Simulation summary

Task: estimate the r2SCAN meta-GGA result for hafnium niobium boride (HfNbB3) (space group Cmcm).
Answer: plasma frequency 4.18 eV, rms Fermi velocity 7.13 ×10⁵ m/s, resistivity times mean free path 21.2 ×10⁻¹⁶ Ω m², lowest plasma frequency 3.87 eV, highest plasma frequency 4.57 eV and resistivity times mean free path along best axis 18.0 ×10⁻¹⁶ Ω m²

Task: estimate the r2SCAN meta-GGA result for Sc5Co2Ni (space group I4/mcm).
Answer: plasma frequency 2.03 eV, rms Fermi velocity 2.12 ×10⁵ m/s, resistivity times mean free path 27.3 ×10⁻¹⁶ Ω m², lowest plasma frequency 1.86 eV, highest plasma frequency 2.11 eV and resistivity times mean free path along best axis 25.6 ×10⁻¹⁶ Ω m²

Q: What does r2SCAN meta-GGA give for SmB2C2 (space group P4/mbm)?
A: The plasma frequency is 5.23 eV, the rms Fermi velocity is 7.79 ×10⁵ m/s, the resistivity times mean free path is 15.1 ×10⁻¹⁶ Ω m², the lowest plasma frequency is 5.15 eV, the highest plasma frequency is 5.27 eV and the resistivity times mean free path along best axis is 14.6 ×10⁻¹⁶ Ω m².

Task: estimate the r2SCAN meta-GGA result for the Co-Ir compound CoIr8 (space group I4/mmm).
Answer: plasma frequency 4.79 eV, rms Fermi velocity 3.66 ×10⁵ m/s, resistivity times mean free path 8.67 ×10⁻¹⁶ Ω m², lowest plasma frequency 4.68 eV, highest plasma frequency 5.03 eV and resistivity times mean free path along best axis 7.65 ×10⁻¹⁶ Ω m²

Q: What does r2SCAN meta-GGA give for the Ta-Nb-Co compound Ta2Nb5Co6 (space group R-3m)?
A: The plasma frequency is 2.08 eV, the rms Fermi velocity is 1.57 ×10⁵ m/s, the resistivity times mean free path is 19.8 ×10⁻¹⁶ Ω m², the lowest plasma frequency is 1.77 eV, the highest plasma frequency is 2.21 eV and the resistivity times mean free path along best axis is 17.4 ×10⁻¹⁶ Ω m².

Task: estimate the r2SCAN meta-GGA result for V5B2As (space group I4/mcm).
Answer: plasma frequency 2.72 eV, rms Fermi velocity 3.08 ×10⁵ m/s, resistivity times mean free path 22.2 ×10⁻¹⁶ Ω m², lowest plasma frequency 2.64 eV, highest plasma frequency 2.87 eV and resistivity times mean free path along best axis 20.1 ×10⁻¹⁶ Ω m²

Q: What does r2SCAN meta-GGA give for Ti6BBi2 (space group P-62m)?
A: The plasma frequency is 1.49 eV, the rms Fermi velocity is 2.15 ×10⁵ m/s, the resistivity times mean free path is 49.9 ×10⁻¹⁶ Ω m², the lowest plasma frequency is 1.09 eV, the highest plasma frequency is 2.07 eV and the resistivity times mean free path along best axis is 25.2 ×10⁻¹⁶ Ω m².

Task: estimate the r2SCAN meta-GGA result for zirconium carbide (Zr3C2) (space group Fddd).
Answer: plasma frequency 2.66 eV, rms Fermi velocity 3.91 ×10⁵ m/s, resistivity times mean free path 28.0 ×10⁻¹⁶ Ω m², lowest plasma frequency 2.22 eV, highest plasma frequency 3.26 eV and resistivity times mean free path along best axis 19.4 ×10⁻¹⁶ Ω m²